First-principles data

Within binary-encounter-Bethe (BEB) theory on G0W0 levels//ωB97X-D3(BJ), gaseous Sc(SiMe3)Cl2 (name: dichloro(trimethylsilyl)scandium) (remark: not checked against measurements) is found to have a peak total electron-impact ionisation cross-section of 24.4 Å² and an electron energy at the ionization cross section maximum of 67 eV.
A Hf atom (bonded to 6 O at 2.02 to 2.26 Å; 3.1 Å from the defect's centre; 3.6 Å into the amorphous HfO2 from the interface) at an O vacancy with added S (charge +6; 2.2 Å into the amorphous HfO2 from the interface) in a stack of HfO2 on In2O3 (both amorphous) was studied in HSE06 ΔSCF (remark: atoms' shifts narrowly missed their lab check; one small model of the interface; includes a wider rearrangement of the stack; the frozen core made Hf's shifts 21% too large in test molecules), where its Hf 4f binding energy shift relative to the average inside the defect-free amorphous HfO2 equals 0.83 eV.
Within r²SCAN+rVV10, the reaction Ga(CH3)2* → GaCH3* + CH3* (decomposition of an adsorbed fragment; the group's CH3 moves to a surface Al atom that is three or more bonds from its site, and its Ga atom bonds to a surface N atom that is two bonds from its site) at two bonded surface atoms (Al-H and N-Ga(CH3)2) on otherwise bare AlN(10-10) (1.23 nm² cell) is found to have a change in activation barrier due to zero-point energy of -0.04 eV and a change in zero-point energy on reaction of -0.03 eV.
Within r²SCAN ΔSCF, a Zn atom (with a share of the trapped electrons; neighbours O at 2.04, 2.05 and 2.29 Å; nearest metal Ga at 2.54 Å; 1.56 Å from the defect) at an O vacancy with one H 2.5 Å away (charge -1; as H on metal; the missing O was bonded to 2 Ga and 1 Zn; the metals nearest to the vacant site are Ga at 1.4 Å, Zn at 1.6 Å, Ga at 2.9 Å, Ga at 3.4 Å and Zn at 3.4 Å) in amorphous In-Ga-Zn-O (In:Ga:Zn = 2:3:1) (remark: not checked against measurements; a learned potential made the glass; metals trap two of the electrons, and in HSE06 such forms are almost never as stable as charge +1; without the cell's charged background, about 0.2 eV higher per unit of positive charge) is found to have a ΔE_B(Zn 2p) with respect to the pristine-film Zn average of 0.09 eV.